Simulation summary

r2SCAN+U run on LiCo15(TeO3)8F16 in P1, triclinic (remark: the magnetic order is undecided) finished: largest atomic moment = 3.02 μB, magnetisation = 0.03 T, lead of parallel spins over the best other order = -10 meV per magnetic atom
r2SCAN run on Sc2Ti19Al39 in Pmmm finished: largest atomic moment = 0.94 μB, magnetisation = 0.03 T, size of the spin polarisation at Fermi level = 4 %, lead of parallel spins over the best other order = 10 meV per magnetic atom